DFT results

- CrCo(001) (space group #51), film thickness 8.6 Å: r²SCAN-L density of states within about 0.2 eV of the Fermi level 1.163 states/eV per atom
- CoNi (space group P-6m2), (11-20) surface, 6.1 Å film: BEEF-vdW (remark: doubtful: it includes the strain energy of another functional's geometry) surface energy 2.46 J/m2
- RbAgC2(110) (space group #123), film thickness 9.5 Å: HISS (remark: doubtful: it includes the strain energy of another functional's geometry) surface energy 0.14 J/m2
- Mg2RhAl3 (space group #166), Co(Rh) defect, on 1 of 4 sublattice sites: HSE06 substitution energy 2.47 eV
- Zr2TiS6 (space group #164), V(Ti)^0 defect, 36-atom cell, chemical potentials of the pure elements: r²SCAN+D3(BJ) defect formation energy 8.20 eV
- Co3Ni2Al5, (101) film, about 11 Å thick ({510} on the underlying cubic axes), with Cu for the outermost Al: PBEsol density of states within about 0.2 eV of the Fermi level 0.628 states/eV per atom, spin polarisation near the Fermi level -26.21 %, largest spin moment on one atom 1.365 μB
- PtCu3 (space group #139), Pd(Cu) defect (site 2 of 2), on 1 of 24 sublattice sites: HSE06 density of states within about 0.4 eV of the Fermi level 0.256 states/eV per atom
- Ca2Ag2Te2ICl (space group C2/m): SevenNet-l3i5+D3(BJ) (machine-learned potential) energy of formation -1.24 eV/atom
- ilmenite-type ZnSnO3 (space group R-3), Co substituting for Zn, 12.5% Co: PBEsol net spin moment of the cell 3.074 μB, largest spin moment on one atom 2.559 μB
- orthorhombic TiNiSi, V(Si)^0 defect, 24-site supercell: HISS density of states within about 0.4 eV of the Fermi level 0.343 states/eV per atom
- Sc3SiSe (space group #11): mBEEF density of states within about 0.2 eV of the Fermi level 0.873 states/eV per atom
- Ti3Pt2Zn (space group #51), Mn(Ti) defect (next to 6 Pt, 4 Ti and 2 Zn), on 1 of 12 sublattice sites: r2SCAN (remark: doubtful) substitution energy 0.76 eV
- HfTiCo2Cu2Al2 (space group P-4m2), neutral Hf vacancy, 32-atom cell, from the pure elements: PET-OMat-S (machine-learned potential) defect formation energy 1.65 eV
- ordered Ga0.5Al0.5Sb (space group #25): HSE06 computed widest gap near the Fermi level 1.244 eV, computed gap between filled and empty levels 1.244 eV
- Ag2V2TiS6 (space group #12): PET-MAD-S 1.6 (machine-learned potential) bulk modulus 62 GPa
- Ca2IrRhO6 (space group C2/m): HSE06 net moment 0.20 μB/atom
- TiTa(100) (space group #65), film thickness 9.3 Å: HSE12 (remark: doubtful: the cells may differ in a second way, such as a distortion that only some of them made, so their differences needn't come from the stated change) density of states within about 0.2 eV of the Fermi level 0.846 states/eV per atom
- W8Mo (space group I4/mmm), (110) surface, 20.0 Å film: PBEsol density of states within about 0.2 eV of the Fermi level 0.581 states/eV per atom
- Mg4IrPtIn2 (space group #187): r2SCAN volume 19.4 Å³/atom
- Cr4AgZnS8 (space group #216), substitutional vanadium on the chromium site, 25% V substitution: mBEEF density of states within about 0.4 eV of the Fermi level 0.322 states/eV per atom, spin polarisation near the Fermi level 80.11 %, net spin moment of the cell 10.01 μB, largest spin moment on one atom 3.035 μB
- Ti4MoC4 (space group #87): MACE-MPA-0 (machine-learned potential) elastic constant C44 142.9 GPa, Poisson's ratio (Hill average) 0.238, longitudinal speed of sound in a polycrystal 9.165 km/s, transverse speed of sound in a polycrystal 5.377 km/s, elastic Debye temperature 793.6 K
- La3ZnN (space group #167), F(N) defect, on 1 of 6 sublattice sites: PBEsol density of states within about 0.4 eV of the Fermi level 0.751 states/eV per atom
- Y2FeAl6 (space group #225): MACE-MPA-0 (machine-learned potential) bulk modulus 83 GPa
- RbCo2Se2(101) (space group #139), film thickness 3.7 Å: PBEsol net moment 0.46 μB/atom
- Co4PtNi (space group #191): PBEsol volume 11.4 Å³/atom
- AuAl(0001) (space group #193), film thickness 7.1 Å: PBEsol computed band gap 0.00 eV; vs measured: bulk AuAl (phase not stated): band gap 0 eV (metallic, no gap)
- FeMoO4 (space group #216): PBEsol density of states within about 0.4 eV of the Fermi level 0.375 states/eV per atom, spin polarisation near the Fermi level -100 %, largest spin moment on one atom 3.272 μB
- full-Heusler LiRhGa2, V(Li)^0 defect, 64-site supercell: r²SCAN+rVV10+SOC density of states within about 0.4 eV of the Fermi level 0.350 states/eV per atom
- BaAuZnIn (space group #160), Zn(Au)^0 defect, 32-atom cell, chemical potentials of the pure elements: PBEsol defect formation energy 0.88 eV
- Pd3Cu3Ga2 (space group #47), Pd(Ga)^0 defect, 32-site supercell: r2SCAN mean outward shift of the defect site's first shell of neighbours 0.023 Å, largest shift of a host atom 0.126 Å
- MoPt6Pd (space group P4/mmm): PBEsol density of states within about 0.4 eV of the Fermi level 0.965 states/eV per atom
- La6SnP2Se3 (space group #2): PBEsol density of states within about 0.4 eV of the Fermi level 0.392 states/eV per atom